Calculated properties

## CrGe4 (space group Im-3m)
HSE06 results
remark: without LO-TO splitting
highest phonon wavenumber at q = 0 (without LO–TO splitting): 329 cm⁻¹

## GeSb2Se2Te2 (space group R-3m, #166), under biaxial strain of +2% in the (10-10) plane, other dimensions fixed
PBEsol results
remark: without LO-TO splitting
highest phonon wavenumber at q = 0 (without LO–TO splitting): 170 cm⁻¹

## Mg2CdZnTe4 (space group I-42m, #121)
PET-OMAD-S+D3(BJ) (machine-learned potential) results
remark: without LO-TO splitting
highest phonon wavenumber at q = 0 (without LO–TO splitting): 275 cm⁻¹

## Ta2NiAl3 (space group R-3m, #166)
EAM (force field) results
remark: doubtful: it relaxed to a cell whose proportions differ from the given one's by over 8%; without LO-TO splitting
highest phonon wavenumber at q = 0 (without LO–TO splitting): 452 cm⁻¹